DFT-r2SCAN predicts that LiCo4O8 (space group R-3m) has a formation energy of -1.27 eV/atom.